Calculated properties

Crystal; Symmetry; Case; Theory; Result
hexagonal CoZn2Al6; P-62m; -; HISS; electronic density of states near the Fermi level (within about 0.2 eV) 0.289 states/eV per atom
Nb3Ni; Pm-3n; -; LDA; electronic density of states near the Fermi level (within about 0.2 eV) 1.152 states/eV per atom
orthorhombic WMoSi2; Imm2; at the lattice parameters of WTiSi2; r²SCAN+D3(BJ)-ATM+SOC; "electronic density of states near the Fermi level (within about 0.2 eV) 0.735 states/eV per atom; ⟨vF⟩ 4.937 10⁵ m/s"
rhombohedral Pd2NiSn4; R-3m; -; rMS-RPBEl; electronic density of states near the Fermi level (within about 0.2 eV) 0.365 states/eV per atom
orthorhombic LiSc2In; Cmcm; -; HSE06; "electronic density of states near the Fermi level (within about 0.2 eV) 0.390 states/eV per atom; Voigt–Reuss–Hill shear modulus 37.00 GPa; Hill Young's modulus EH 91.52 GPa; VRH Poisson's ratio 0.237; vL (polycrystal) 5.132 km s⁻¹; transverse sound velocity vt of the polycrystalline aggregate 3.014 km s⁻¹"
monoclinic IrIn2; C2/m; -; r²SCAN; electronic density of states near the Fermi level (within about 0.2 eV) 0.422 states/eV per atom
trigonal NbSi3C4; P3m1; -; optB88-vdW; electronic density of states near the Fermi level (within about 0.2 eV) 0.319 states/eV per atom
tetragonal SrRh2As2; I4/mmm; -; r²SCAN; "electronic density of states near the Fermi level (within about 0.2 eV) 0.621 states/eV per atom; Voigt–Reuss–Hill shear modulus 34.05 GPa; Hill Young's modulus EH 90.21 GPa; stiffness matrix element C11 158.1 GPa; stiffness matrix element C12 64.77 GPa; stiffness matrix element C13 64.19 GPa"
WGe2; I4/mmm; -; r²SCAN; "electronic density of states near the Fermi level (within about 0.2 eV) 0.209 states/eV per atom; ⟨vF⟩ 4.636 10⁵ m/s"
monoclinic Cu2Al; C2/m; at the lattice parameters of Ag2Al; r²SCAN+SOC; electronic density of states near the Fermi level (within about 0.2 eV) 0.329 states/eV per atom
orthorhombic Sc2AgGa3; Pmm2; at 16 GPa; GGA-PBEsol; electronic density of states near the Fermi level (within about 0.2 eV) 0.536 states/eV per atom
orthorhombic YPt2Ag3; Imm2; -; r²SCAN; "electronic density of states near the Fermi level (within about 0.2 eV) 0.264 states/eV per atom; free-carrier plasma energy averaged over all directions 3.918 eV; ρ0λ averaged over transport directions 21.47 10⁻¹⁶ Ω m²"
trigonal MgYAu2Zn2; P-3m1; -; GGA-PBEsol; "electronic density of states near the Fermi level (within about 0.2 eV) 0.452 states/eV per atom; Voigt–Reuss–Hill shear modulus 34.99 GPa; Hill Young's modulus EH 93.37 GPa; stiffness matrix element C11 177.9 GPa; stiffness matrix element C12 95.45 GPa; stiffness matrix element C13 56.92 GPa"
cubic Sc6Ga2N; Fm-3m; under biaxial strain of +1% in the (001) plane; GGA-PBEsol; "electronic density of states near the Fermi level (within about 0.2 eV) 0.836 states/eV per atom; strain energy 1.930 meV per atom; mean in-plane stress σ∥ (positive = tensile) 1.571 GPa"
tetragonal MgGa2Ge; P4/mmm; -; GGA-PBEsol; "electronic density of states near the Fermi level (within about 0.2 eV) 0.423 states/eV per atom; Voigt–Reuss–Hill shear modulus 10.02 GPa; Hill Young's modulus EH 28.49 GPa; stiffness matrix element C11 68.43 GPa; stiffness matrix element C12 52.83 GPa; stiffness matrix element C13 57.97 GPa"
trigonal CaLaCu2As2; P-3m1; -; HSE06; electronic density of states near the Fermi level (within about 0.2 eV) 0.267 states/eV per atom
tetragonal HfAu2Ga; P4/mmm; -; HSE06; "electronic density of states near the Fermi level (within about 0.2 eV) 0.524 states/eV per atom; ⟨vF⟩ 5.867 10⁵ m/s"
CaAuAg; Imm2; -; OFR2; electronic density of states near the Fermi level (within about 0.2 eV) 0.341 states/eV per atom
orthorhombic ZrNi5; Cmmm; +1.6% uniaxial strain parallel to [010]; LDA; "electronic density of states near the Fermi level (within about 0.2 eV) 0.959 states/eV per atom; strain energy 1.482 meV per atom; stress along the uniaxial loading direction (positive for tension) 2.174 GPa"
tetragonal TiMoCu; P4/nmm; under biaxial strain of +1.5% in the (100) plane; GGA-PBEsol; "electronic density of states near the Fermi level (within about 0.2 eV) 0.535 states/eV per atom; free-carrier plasma energy averaged over all directions 4.544 eV; ρ0λ averaged over transport directions 11.51 10⁻¹⁶ Ω m²; strain energy 6.445 meV per atom; mean in-plane stress σ∥ (positive = tensile) 4.667 GPa"
tetragonal Si3C2Ge; I-4m2; under biaxial strain of +3% in the (100) plane; HSE06; "electronic density of states near the Fermi level (within about 0.2 eV) 0.108 states/eV per atom; mean in-plane stress σ∥ (positive = tensile) 8.435 GPa"
tetragonal PtTe3; P4/mmm; -; AM05; electronic density of states near the Fermi level (within about 0.2 eV) 0.490 states/eV per atom
trigonal Y3C2; P-3m1; -; GGA-PBEsol; "electronic density of states near the Fermi level (within about 0.2 eV) 0.448 states/eV per atom; free-carrier plasma energy averaged over all directions 2.225 eV; ab-plane unscreened plasma frequency 2.626 eV; c-axis unscreened plasma energy 1.030 eV; ρ0λ averaged over transport directions 31.85 10⁻¹⁶ Ω m²; basal-plane resistivity scaling figure of merit (ρ0λ) 23.18 10⁻¹⁶ Ω m²"
rhombohedral La2Ge2Se; R-3m; at 2 GPa; LDA; electronic density of states near the Fermi level (within about 0.2 eV) 0.349 states/eV per atom